Computed values

crystal; system; theory; remark; shortest adsorbate-surface Co(ads)···H(surf) contact (non-bonded) [angstrom]; maximum change in Co–C bond length upon adsorption [angstrom]; largest change in d(Co–Co) from the free to the adsorbed molecule [angstrom]
dicobalt hexacarbonyl tert-butylacetylene adsorbed on amorphous Al2O3 with 7.2 OH per nm²; coverage 0.45 per nm², intact; r2SCAN+rVV10; "one small patch, and a learned potential made the glass; the surface is metastable, as it has a lower form"; 2.66; 0.017; 0.012